Simulation summary

Task: estimate the HSE result for Se(Sn) (q = 0) in trigonal tin platinum selenide Sn2PtSe6 [P-31m, #162] (27-atom cell, from the pure elements) (remark: doubtful: it includes the strain energy of another functional's geometry).
Answer: formation energy 2.2 eV

Task: estimate the HSE result for V(Ti) (q = 0) (site 1 of 2) in rhombohedral titanium molybdenum carbide TiMoC [R3m, #160] (24-atom cell, from the pure elements) (remark: doubtful: it includes the strain energy of another functional's geometry).
Answer: formation energy 4.4 eV

Task: estimate the r2SCAN+SOC result for V(Se) (q = 0) (site 2 of 5) in rhombohedral cadmium zinc selenide Cd2Zn3Se5 [R3m, #160] (40-atom cell, from the pure elements) (remark: doubtful: it includes the strain energy of another functional's geometry).
Answer: formation energy 4.0 eV

Task: estimate the r2SCAN+D3(BJ) result for Te(Zr) (q = 0) in a sheet of ZrTeS4 (36-atom cell, from the pure elements).
Answer: formation energy 5.7 eV

Task: estimate the GGA-PBEsol result for V(Co) (q = 0) (next to 6 Co and 6 Ni) in tetragonal Co5Ni4 intermetallic [I4/mmm, #139] (27-atom cell, Co-rich).
Answer: formation energy 1.9 eV

Task: estimate the LDA result for a neutral Ag vacancy (8-fold site) in Ca2Ag3Ga4Al [P-4m2] (30-atom cell, from the pure elements) (remark: doubtful: it includes the strain energy of another functional's geometry).
Answer: formation energy 1.5 eV

Q: What does PET-OMat-S (machine-learned potential) give for a neutral Na vacancy in CsNa2Bi [R-3m] (32-atom cell, from the pure elements)?
A: The formation energy is 0.8 eV.

Task: estimate the HSE result for Si(Nb) (q = 0) in tetragonal NbWGeSi3 [P4mm, #99] (24-atom cell, from the pure elements) (remark: doubtful: it includes the strain energy of another functional's geometry).
Answer: formation energy 5.0 eV

Task: estimate the LDA result for V(As) (q = 0) (site 4 of 4) in monoclinic InGa5P2As4 [Cm, #8] (36-atom cell, from the pure elements) (remark: doubtful: it includes the strain energy of another functional's geometry).
Answer: formation energy 3.2 eV

Task: estimate the MACE-MPA-0 (machine-learned potential) result for V(B) (q = 0) (site 3 of 3) in monoclinic tantalum tungsten boride Ta3W3B4 [C2, #5] (30-atom cell, from the pure elements).
Answer: formation energy 2.3 eV

Q: What does rev-vdW-DF2 give for V(Ti) (q = 0) in cubic titanium zinc nitride Ti3Zn2N [P4_132, #213] (24-atom cell, from the pure elements) (remark: doubtful: it includes the strain energy of another functional's geometry)?
A: The formation energy is 2.6 eV.

Task: estimate the PET-MAD-S 1.6 (machine-learned potential) result for V(Sn) (q = 0) (next to 12 Cu and 4 Sn) in trigonal ScCu8Sn3 intermetallic [P3m1, #156] (36-atom cell, from the pure elements).
Answer: formation energy -0.1 eV

Q: What does LDA give for Mg(i) (q = 0) in tetragonal Mg14InBi intermetallic [P4/mmm, #123] (32-atom cell, from the pure elements) (remark: doubtful: it includes the strain energy of another functional's geometry)?
A: The formation energy is 1.7 eV.

Q: What does LDA give for V(F) (q = 0) (4-fold site) in orthorhombic calcium difluoride [Pnma, #62] (24-atom cell, Ca-rich) (remark: doubtful: it includes the strain energy of another functional's geometry)?
A: The formation energy is 1.0 eV.

Q: What does vdW-DF3-opt1 give for H(i) (q = 0) in triclinic Pb4Cd3SeTe6 [P-1, #2] (28-atom cell, from the pure elements) (remark: doubtful: it includes the strain energy of another functional's geometry)?
A: The formation energy is 1.0 eV.

Task: estimate the BEEF-vdW result for Te(Os) (q = 0) in monoclinic ruthenium osmium telluride RuOsTe4 [P2/m, #10] (24-atom cell, from the pure elements) (remark: doubtful: it includes the strain energy of another functional's geometry).
Answer: formation energy 4.3 eV